Simulation summary

At the r2SCAN level, Sn at the Ga position in TlSe-type InGaSe2 (1 out of 8) shows a substitution energy E_sub of 1.29 eV.

According to HSE06, a (010) film of MgZrNi2 (about 10 Å thick (on the ordered crystal's own axes), with In for the outermost Mg) has a DOS within ~0.2 eV of EF of 0.530 states/eV per atom.

According to vdW-DF, Mn at the Rh position in CrRh2Se4 (P-1) (1 out of 8) (remark: doubtful: it includes the strain energy of another functional's geometry) has a substitution energy E_sub of -0.58 eV.

At the BLYP level, CoPd2 (Immm) shows a DOS within ~0.2 eV of EF of 0.962 states/eV per atom, a ⟨vF⟩ of 3.182 10⁵ m/s, a spin polarization ratio near the Fermi energy of -74.94 % and a largest local spin magnetic moment μ_spin of 1.967 μB.

At the PBEsol level, Zn at the Ga position in Ba4SrGaAl5 (P-6m2) (1 out of 4) shows a substitution energy E_sub of 0.58 eV.

At the TM level, the SrAg2GeS4(110) surface (Pmn2_1) (thickness t = 10.6 Å) shows a calculated direct band gap of 2.070 eV.

According to PBEsol, Mg substituting for Sc (site 2 of 3) in Sc5Si6 (P2/m) (1 in 20) has a substitution energy E_sub of 2.01 eV.

At the PET-OMat-S (machine-learned potential) level, Al at the In position in Bi2Te3-type diindium tritelluride (1 out of 14) (remark: doubtful: it includes the strain energy of another functional's geometry) shows a substitution energy E_sub of -0.20 eV.